Q: What does r²SCAN give for YMg3Ag2 (P6/mmm)?
A: The product of resistivity and electron mean free path along the least favourable axis is 20.3 ×10⁻¹⁶ Ω m².

Task: estimate the r²SCAN result for SrMgIn (P4/nmm).
Answer: product of resistivity and electron mean free path along the least favourable axis 76.5 ×10⁻¹⁶ Ω m²

Q: What does r²SCAN give for Ni3Ir (Pmm2)?
A: The product of resistivity and electron mean free path along the least favourable axis is 7.87 ×10⁻¹⁶ Ω m² and the current spin polarisation P is 37 %.

Task: estimate the r²SCAN result for Ba2Zn4Al3Sn (P-4m2).
Answer: product of resistivity and electron mean free path along the least favourable axis 30.7 ×10⁻¹⁶ Ω m²

Task: estimate the r²SCAN result for Cu2MnCr3Se8 (R-3m).
Answer: product of resistivity and electron mean free path along the least favourable axis 41.9 ×10⁻¹⁶ Ω m² and current spin polarisation P 52 %

Q: What does r²SCAN give for BaCaLa2Rh (P4/mmm)?
A: The product of resistivity and electron mean free path along the least favourable axis is 31.5 ×10⁻¹⁶ Ω m².

Task: estimate the r²SCAN result for Y3Mg4Cu4 (Immm).
Answer: product of resistivity and electron mean free path along the least favourable axis 19.9 ×10⁻¹⁶ Ω m²

Q: What does r²SCAN give for Y3ScZn4 (R-3m)?
A: The product of resistivity and electron mean free path along the least favourable axis is 13.6 ×10⁻¹⁶ Ω m².

Q: What does r²SCAN give for Ca2In3Ga2 (C2/m)?
A: The product of resistivity and electron mean free path along the least favourable axis is 21.4 ×10⁻¹⁶ Ω m².

Q: What does r²SCAN give for Sr2CaPt4Ge3 (P-4m2)?
A: The product of resistivity and electron mean free path along the least favourable axis is 26.0 ×10⁻¹⁶ Ω m².

Q: What does r²SCAN give for ordered Ba0.5Ca0.5Zn (P4/mmm)?
A: The product of resistivity and electron mean free path along the least favourable axis is 17.3 ×10⁻¹⁶ Ω m².

Q: What does r²SCAN give for La3Pd8Cu (R3m)?
A: The product of resistivity and electron mean free path along the least favourable axis is 51.6 ×10⁻¹⁶ Ω m².